First-principles data

| Compound | Space group | Case | Theory | Remark | Result |
|---|---|---|---|---|---|
| Sr5SeS3Te | Cm | - | AM05 | doubtful: it includes the strain energy of another functional's geometry | E_mix (ref. Sr5Se4Te and Sr5S4Te, both I4/m) 3.089 meV/atom |
| scheelite-type SrMoO4 | I41/a | - | GGA-PBEsol | - | largest normal-mode wavenumber at the simulation cell's Brillouin-zone center 887.1 cm-1 |
| Mg2CdZnTeSe3 | Pmm2 | - | LDA | - | E_mix (ref. Mg2CdZnTe4 and Mg2CdZnSe4, both Pmm2) 8.093 meV/atom |
| Sr3BeN2O | P4/mmm | - | GGA-PBEsol | - | effective mass of electrons 0.29 m0 |
| CaZn2O3 | P31m | - | GGA-PBEsol | doubtful | harmonic average of the effective mass of holes over crystal directions 0.910 m0 |
| CaCdBi2S4Br2 | C2/m | - | r2SCAN+rVV10 | - | effective mass of electrons 0.41 m0 |
| CsRb2Ir3S6 | Cm | +1% biaxial strain in the (001) plane | vdW-DF | - | calculated energy gap 1.34 eV |
| Sr4AsBiO | I4mm | - | LDA | - | calculated min. direct gap 1.083 eV |